First-principles data

Chemical (antisite) disorder in CoAl (cobalt aluminide) (Pm-3m, No. 221) (long-range order 0.51, with 1 for full order and 0 for random, initialized ferromagnetically, frozen ions, averaged over crystal directions) was studied in PBEsol + Kubo-Greenwood (remark: not checked against measurements; functionals differ widely on it; a cell changed shape, which a film might not allow), where its spin-up residual resistivity (spin parallel to the initial moments) equals 200 μΩ·cm and its residual resistivity ρ_↓ of the spin channel antiparallel to the initial magnetic moments equals 540 μΩ·cm. Within LDA + Kubo-Greenwood on PBEsol geometries, randomly placed interstitial O atoms in Co2Si (Pnma) (12.0 per 100 lattice sites, begun with parallel moments, atoms at rest, averaged over directions) (remark: not checked against measurements; may be somewhat high, as the method gives the perfect crystal a resistivity too; the host has few or slow carriers, so it may be off severalfold; any ferromagnetism of this host is weak, and may not be real) is found to have a spin-up residual resistivity (spin parallel to the initial moments) of 320 μΩ·cm and a residual resistivity ρ_↓ of the spin channel antiparallel to the initial magnetic moments of 390 μΩ·cm.